Computed values

## Ti6C2N in P42/mnm
linear response in r2SCAN results
electron-phonon coupling strength: 0.37

## rhombohedral Tm5Ti3N8 in R-3m, #166
DFT-r2SCAN results
remark: 4f moments left out
net magnetic moment μ: 0.00 μB per atom

## rhombohedral Mn3CoSi4 in R3, #146
DFT-r2SCAN results
G: 106 GPa
modulus of elasticity: 268 GPa

## tetragonal ordered BeTe0.75Se0.25 in P-4m2, #115
DFT-r2SCAN results
r2SCAN-BTE κl ∥ a at 300 K: 44.29 W m⁻¹ K⁻¹
component of the lattice thermal conductivity tensor along b at 300 K (DFT-r2SCAN, BTE): 44.29 W m⁻¹ K⁻¹
κL,c(300 K) from DFT (r2SCAN) + phonon BTE: 30.41 W m⁻¹ K⁻¹
phonon mean free path at 50% cumulative lattice thermal conductivity at 300 K (BTE, r2SCAN): 120.7 nm
κL (avg., isotopically pure, 300 K, r2SCAN-BTE): 54.62 W m⁻¹ K⁻¹
τ_4ph⁻¹/τ_tot⁻¹ for heat-carrying modes (r2SCAN-BTE, T = 300 K): 6.5 %